Within DFT-r2SCAN, a Ga atom (bonded to 4 O; 2.83 Å from the defect) at an O vacancy holding one H (charge +1; as H on metal; the missing O was bonded to 2 In and 2 Zn; nearest metals Zn at 1.8 Å, Zn at 1.8 Å, In at 2.6 Å, In at 2.7 Å and Ga at 2.8 Å) in amorphous phase of InGaZnO4 (270 K/ps quench) (remark: not checked against measurements; a learned potential made the glass; without the cell's charged background, about 0.2 eV higher per unit of positive charge; with the core hole its sign may differ) is found to have a Ga 1s binding energy shift without final-state effects, relative to the Ga average in the defect-free film of -0.23 eV and a Ga 1s binding energy shift in the initial-state approximation, relative to the same atom without the defect of -0.01 eV.